Computed values

monoclinic Bi4Te5S (space group Cm, no. 8)
functional: HSE
calculated least direct gap: 0.85 eV
calculated band gap with spin-orbit coupling: 0.00 eV

orthorhombic Sc2Nb5Ga3Al20 (space group Amm2, no. 38)
functional: r²SCAN
net moment: 0.00 μB per atom

Cs2FeAlO4 (space group F-43m)
functional: r2SCAN+U
volume: 18.2 Å³ per atom

cubic BN (space group F-43m, no. 216)
functional: r²SCAN
density: 3.50 g/cm³
cohesive energy: 6.77 eV/atom
measured: density 3480 kg/m³, or 3.48 g/cm³ (cubic (β)), cohesive energy 6.7 eV per atom (zincblende)

rhombohedral SrCa3P2I2 (space group R-3m, no. 166), Rb on the Sr site
functional: r2SCAN, against HSE06's band edges
defect's acceptor level, above the valence-band top: 0.79 eV
peak energy of the acceptor's emission: 1.23 eV
defect's classical barrier to capture: 1.03 eV

ThZrBi (space group I4/mmm), (001) surface
functional: GGA-PBEsol
work function: 2.82 eV

rhombohedral Ba4Pt2HfTiO12 (space group R-3m, no. 166)
functional: r2SCAN+rVV10
net moment: 0.00 μB per atom

monoclinic GdMoN3 (space group C2/c, no. 15), (22-1) facet
functional: r²SCAN
surface energy: 1.29 J/m²

monoclinic Zn2PtO4 (space group P2_1/m, no. 11)
functional: HSE
calculated band gap: 3.31 eV

Mg3ZnO4 (space group Pm-3m)
functional: HISS
calculated band gap by HISS: 5.28 eV
calculated excess of the least direct gap over the band gap by HISS: 1.19 eV

orthorhombic Ni3Pt6InSn2Sb6 (space group Cmcm, no. 63)
functional: r²SCAN
energy of formation: -0.28 eV per atom

KTi3N4 (space group P63/mmc)
functional: r²SCAN
shear modulus: 116 GPa
Young's modulus: 287 GPa

monoclinic CaBi2O4 (space group C2/c, no. 15)
functional: r²SCAN
net moment: 0.00 μB per atom

monoclinic Tl3Ag7Zn16Al6Te32 (space group Cm, no. 8), no spin
functional: HSEsol
calculated band gap: 1.43 eV

hexagonal Hf5Sb3 (space group P6_3/mcm, no. 193), (11-22) facet
functional: r²SCAN
work function: 3.73 eV

rock-salt NaH
functional: r2SCAN+rVV10
net moment: 0.00 μB per atom

9R-SiC
functional: GW (G0W0 from r2SCAN)
calculated band gap: 3.51 eV
measured: SiC (phase not stated): band gap 2.86 eV (single crystal, 300 K, optical absorption)

rhombohedral Gd2O3 (space group R-3m, no. 166)
functional: r²SCAN
largest atomic moment: 6.83 μB
magnetisation: 0.00 T
lead of parallel spins over the best other order: -4.7 meV per magnetic atom

tetragonal Be24C9N4 (space group I4/mmm, no. 139)
functional: r²SCAN
calculated band gap: 2.00 eV

cubic Ba2TiTaO6 (space group Fm-3m, no. 225)
functional: r²SCAN
remark: the magnetic order is undecided
largest atomic moment: 0.40 μB
magnetisation: 0.07 T
size of the spin polarisation at Fermi level: 26 %
lead of parallel spins over the best other order: 1 meV per magnetic atom

hexagonal ScMn6Sn6 (space group P6/mmm, no. 191)
functional: r²SCAN
bulk modulus: 65 GPa

rhombohedral LiCa3CuO6 (space group R-3c, no. 167)
functional: r²SCAN
energy of formation: -2.17 eV per atom

orthorhombic GeSi2O6 (space group Pnma, no. 62)
functional: r2SCAN+rVV10
energy of formation: -2.55 eV per atom

orthorhombic K2PdS (space group Cmcm, no. 63)
functional: r2SCANh
volume: 24.8 Å³ per atom